First-principles data

crystal, symmetry, case, expt., theory, remark, result
trigonal ordered Cd₀.₅Zn₀.₅Te (112̄0) surface, #156, 11.0 Å thick film, -, DFT (r2SCAN), -, valence band maximum below the vacuum level 5.54 eV
YAlO3, R-3c, "(11-20) surface, 5.3 Å film", -, DFT (PBE), -, electron affinity 2.31 eV
dhcp silver (0001) surface, -, 4.7 Å thick film, "Ag (Fm-3m): work function 4.26 eV (flagged relatively uncertain, photoemission)", PBE+D4, "doubtful: the k-mesh, or the interpolation on it, may be too coarse", work function φ 4.45 eV
trigonal GeSSe, #156, "isolated sheet, layer count 2", -, PET-OMat-S+D3(BJ) (machine-learned potential), -, cleavage energy Ecl 0.35 J m-2
InGa3Te4, I-42m, -, -, DFT (r2SCAN), doubtful: it includes the strain energy of another functional's geometry, E_form -0.24 eV/atom
hexagonal AlIn₂GaO₆, #187, "zinc substituting for indium, site fraction 1/6", -, hybrid DFT (HSE06), -, computed largest gap near EF 2.889 eV; computed HOMO-LUMO gap 0.000 eV; total spin moment ms of the cell 1 Bohr magnetons; largest single-site spin moment (m_max) 0.121 Bohr magnetons
ScGaAl2O6, R3, "neutral Al vacancy (site 1 of 2), 40-atom cell", -, DFT (PBEsol), -, computed largest gap near EF 3.631 eV; computed HOMO-LUMO gap 0.017 eV
chalcopyrite-type LiPN₂ (110) surface, -, 6.4 Å thick film, -, PET-OMat-S+D3(BJ) (machine-learned potential), -, γ_surf 2.37 J m-2
orthorhombic NbMnP (010) surface, #62, 5.4 Å thick film, -, DFT (PBEsol), -, DOS within ~0.2 eV of EF 0.978 states/eV per atom; spin polarization ratio near the Fermi energy -12.28 %; largest single-site spin moment (m_max) 2.686 Bohr magnetons
rhombohedral germanium telluride (112̄0) surface, -, 4.2 Å thick film, -, PET-MAD-S 1.6 (machine-learned potential), -, γ_surf 0.21 J m-2
monoclinic ordered CoSi₀.₂₅Ge₀.₇₅ (010) surface, #8, 7.3 Å thick film, -, DFT (PBE), -, computed band-gap energy 0.00 eV
orthorhombic CsKTe₃ (110) surface, #36, 20.8 Å thick film, -, HSE06@PBE, -, valence band maximum below the vacuum level 4.75 eV
RbO3Cl, R3m, -, "a = 6.092, c = 8.129 Å (KBrO3 type), density 3.19 g/cm³ (298 K)", DFT (PBE), -, lattice parameter along the a axis 6.064 angstrom; density 2.863 g cm⁻³; average nearest-neighbour interatomic distance 1.820 angstrom; average bond length from Rb to its 9 closest atoms 3.132 angstrom
rutile germanium dioxide (110) surface, #136, 9.5 Å thick film, -, DFT (LDA), doubtful: it includes the strain energy of another functional's geometry, γ_surf 1.34 J m-2
Fe₃Co₂, -, "(0001)-cut slab, ~8 Å thick ({111} of the parent cubic lattice), outermost Co replaced by Mn", -, DFT (PBE), -, work function φ 3.65 eV
rhombohedral KO₃Br (112̄0) surface, #160, 15.1 Å thick film, -, DFT (PBE), -, valence band maximum below the vacuum level 6.43 eV
tetragonal lithium nitride hydride (110) surface, #88, 5.1 Å thick film, -, PBE+D2, -, electron affinity 1.66 eV
trigonal In₂AlAs₃ (112̄0) surface, #156, 6.4 Å thick film, -, revPBE, doubtful: it includes the strain energy of another functional's geometry, γ_surf 0.45 J m-2
rock salt barium telluride (110) surface, -, 14.7 Å thick film, -, hybrid DFT (HSE06), -, computed band-gap energy 2.03 eV
orthorhombic Cu₃Al, #59, -, -, DFT (PBE), -, mean atomic volume 12.5 Å³ per atom
HfSeTe, -, isolated sheet, -, DFT (PBE), -, work function φ 4.76 eV
chalcopyrite silver gallium selenide, #122, "lead substituting for silver, site fraction 1/8", -, DFT (LDA), doubtful: it includes the strain energy of another functional's geometry, ΔE_sub 0.88 eV
hexagonal FeCo₃ (112̄0) surface, #187, 7.4 Å thick film, -, DFT (PBEsol), -, DOS within ~0.2 eV of EF 0.853 states/eV per atom; largest single-site spin moment (m_max) 2.830 Bohr magnetons
MgTaN₂, -, "(110)-cut slab, ~9 Å thick ({100} of the parent cubic lattice), outermost Mg replaced by Ca", -, WC, -, DOS within ~0.2 eV of EF 0.305 states/eV per atom